HfO₂/SiO₂ bilayer on (001) silicon, Si atom (bonded to 1 P at 2.31 Å and 3 Si at 2.35 to 2.37 Å; bonded to the added P; 1.8 Å into the Si from the Si/SiO2 interface at the channel's lower face) at a Si dangling bond (backed by two Si and one O) with P in place of the Si (charge 0; 0.4 Å into the Si from the Si/SiO2 interface at the channel's lower face) in a stack | PBEsol ΔSCF on HSE06 geometries (remark: atoms' shifts narrowly missed their lab check; one small model of the interface; the frozen core made Si's shifts 12% too large in test molecules) | Si 2p binding energy minus its mean over interior atoms of the silicon without the defect 0.05 eV | Si 2p initial-state shift with respect to the average binding energy in the interior of the silicon without the defect -0.03 eV | Si 2p XPS shift, screening part (ref. average peak position inside defect-free silicon) 0.08 eV